Calculated properties

* interstitial H near the interface of Al2O3 on GaN(0001), 0.6 Å into the amorphous Al2O3 from interface 1, the Ga face, (0001), of GaN against Al2O3, bonded to 1 O at charge +1, bonded to 1 Al at charge -1: HISS (remark: one site in one model; one charge is only metastable; its depth differs with its charge; the same calculation in HSE06 missed its lab check) ε(+1/0) − E_VBM, GaN 5.44 eV
* Ga dangling bond (backed by three N) with added OH near the interface of SiO2 on the polar faces of GaN, in the GaN, 0.7 Å away from interface 1 with SiO₂, gallium face (0001): TASK (remark: one site in one model; a metastable level in HSE06; a lower structure may be missing; the defect moves or rebonds away from this site; the same calculation in HSE06 missed its lab check) ε(+2/+1) − E_VBM, GaN 2.03 eV